DFT results

monoclinic HfO₂, barium atom occupying a hafnium lattice site, net spin moment: 1 μB for charge -1, 0 μB for charge -2 by DD-r2SCAN (remark: one charge is never the lowest (negative U); the host also self-traps holes; such barriers missed their lab check, and real ones can be far lower) -> nonradiative hole capture barrier in the Marcus approximation, charge state -2 before capture 0.04 eV
a-In–Ga–Zn–O with cation ratio In:Ga:Zn = 3:1:1, In atom (bonded to 5 O; 2.83 Å from the defect) at interstitial H (charge -1; as a hydroxyl; nearest metals In at 2.5 Å, Zn at 2.7 Å, In at 2.7 Å, In at 2.8 Å and Zn at 3.1 Å) by r²SCAN (remark: such values missed their lab check, which had only other elements; a learned potential made the glass; it may ionize in a larger cell; metals trap two of the electrons, and in HSE06 such forms are almost never as stable as charge +1) -> C_Q(¹¹⁵In) -256 MHz, quadrupole asymmetry parameter η 0.40
amorphous WO₃ with 4.1 OH/nm² (model of the native oxide on W), reaction [C4H9S]* + MoCl5 → Cl* + [C4H9S]MoCl4 at a full inhibitor layer of butanethiol (bound by BuSH + OH* → C4H9S* + H2O; 4.1 per nm²), less one molecule per cell,, supercell area 1.46 nm², p_gas = 10 Pa by transition-state theory on HSE06-D3(BJ)//r2SCAN+rVV10 (remark: not checked against measurements; from a constrained structure, not a true saddle; one patch of a glass that a learned potential made; with estimated vibrations) -> log10(r_net / s⁻¹) per site at 250 °C, competing reactions neglected 1.2, log10(r_net / s⁻¹) per site at 400 °C, competing reactions neglected 1.4, log10(r_net / s⁻¹) per site at 550 °C, competing reactions neglected 1.2
thermal ALD of RhAl on Al/Rh-terminated RhAl(110) from RhCp(CO)2, then Al(C2H5)3, doses: 10 Pa for 2 s then 100 Pa for 10 s, with 5 s purges by a mean-field microkinetic model on rev-vdW-DF2 (worse than guessing on published processes) (remark: this model missed its lab check; the model has no sink for the precursor's carbon, so any that stays limits growth; no growth of RhAl, with solid C favoured; that may be false, as this functional puts deposition too far uphill) -> net GPC (Al, 200 °C) 0.00 atoms/nm², net GPC (Rh, 200 °C) 0.00 atoms/nm², net GPC (Al, 300 °C) 0.00 atoms/nm², net GPC (Rh, 300 °C) 0.00 atoms/nm²
SiH(NMe2)3 adsorbed on bare rutile SnO2(110), adsorbed as the whole molecule, 0.78 per square nanometre by ωB97M-V//r2SCAN+rVV10 (remark: not checked against measurements; depends on the slab's thickness; at best metastable, as a reacted form is lower in r2SCAN+rVV10) -> E_ads (negative for stable adsorption) -2.74 eV
Hf₀.₅Zr₀.₅O₂ in the monoclinic P21/c phase with cation-site fractions of 3.12% La and 3.12% Y and a compensating O-site vacancy fraction of 1.56%, fully relaxed Hf₁₅Zr₁₅LaYO₆₃ supercell, one special quasi-random structure by DFT-LDA (remark: not checked against measurements) -> total energy relative to the ferroelectric orthorhombic phase (Pca21) -24.1 meV per formula unit
pristine (010) facet of Pnma NiSi (smallest lattice constant b), surface Si atom (bonded to H, 4 Ni and Si; 0.1 Å above the adsorbate-free surface's top heavy atom) beside reacted trisilylamine (split into H7NSi3 (on Ni and Si), H (on Si) and H (on Ni)), adsorbed at a surface density of 0.89 × 10¹⁴ per cm² by r2SCAN on r2SCAN+rVV10 geometries (remark: the thin slab distorts; the surface is metastable, as it has a lower form; other products may be lower) -> ground-state q_Bader(Si) 0.96 e, final-state Bader charge of Si, including the core-hole charge 0.04 e
fluorine substituting for oxygen in amorphous gallium zinc oxide with Ga:Zn = 1:1, O site with Ga–O = 1.91 Å and Zn–O = 1.98, 2.00, 2.02 Å before defect formation, EF = E_CBM, chemical potentials from ½F₂ and ½O₂ by HSE06 (relaxed in HSE06) (remark: a learned potential made the glass; not checked against measurements; one site in one model) -> formation energy in charge state +1 -0.57 eV, formation energy in charge state -1 0.80 eV
elementary step SiICH₂CHCH₂* → SiCH₂CHCH₂* + I* on the Si-terminated (011) surface of PtSi (axes b < a < c) by rev-vdW-DF2 (remark: this method missed its lab check) -> energy barrier for the surface reaction from the adsorbed initial state 0.40 eV
Rh–Ag pair (neutral atoms, isolated), lowest potential curve found, separated-atom asymptote set to zero by scalar-relativistic ωB97M-V (remark: not checked against measurements) -> interaction energy at a separation of 2.4 Å -1.598 eV
Br adatoms on the Al-terminated (110) surface of γ-TiAl, slab area 1.37 × 10⁻¹⁴ cm² per cell by r2SCAN+rVV10//rev-vdW-DF2 (remark: not checked against measurements; the surface itself rearranges; the slab's lower magnetic state isn't used) -> E_form per adsorbate (mean, 4.4 nm⁻², Br₂(g) reference) -2.03 eV, E_form per adsorbate (mean, 5.8 nm⁻², Br₂(g) reference) -2.03 eV, E_form per adsorbate (mean, 7.3 nm⁻², Br₂(g) reference) -2.02 eV
reaction SiCl* + H* → HCl* + Si* on Ru/Si-terminated CsCl-type RuSi(110) by rev-vdW-DF2 (remark: this method missed its lab check) -> activation barrier with respect to the separately adsorbed reactants 1.55 eV
amorphous GaZnO_x (Ga/Zn = 1/2), Zn atom (bonded to 4 O at 1.94 to 2.04 Å), non-defective cell, melt-quench realization 1 by HSE06 on r2SCAN geometries (remark: such values missed their lab check; a learned potential made the glass) -> ⁶⁷Zn quadrupole coupling C_Q (eQV_zz/h) 15.0 MHz
gaseous Ir(CO), name: carbonyliridium by ωB97M-V without VV10//ωB97X-D3(BJ) -> dipole moment μ 2.90 D
monoclinic ZrO₂, vacant zirconium site, net spin moment: 0 μB for charge 0, 1 μB for charge -1 by DD-r2SCAN -> trap level Et − Ev (0/−) 2.19 eV, trap depth Ec − Et (0/−) 3.82 eV
IrSi (space group Pnma), interstitial O, another low site, O next to 2 Si and 1 Ir, 1.39 Å from the nearest ideal Si site by PBEsol on rescaled r2SCAN geometries (remark: not checked against measurements) -> relative energy E_rel with respect to the site most favoured by r2SCAN (O with 1 Si and 3 Ir neighbours, no zero-point correction) -0.14 eV